Simulation summary

hybrid DFT (HSE06) gives triclinic RbNTeO3F4 [P-1, triclinic] a calculated least direct gap of 5.45 eV, a calculated band gap with spin-orbit coupling of 5.42 eV and a calculated least direct gap with spin-orbit coupling of 5.44 eV. r²SCAN + spin-orbit coupling gives Y3GaO6 [Cmc21] a valence spin splitting of 2 meV and a conduction spin splitting of 0.00 meV.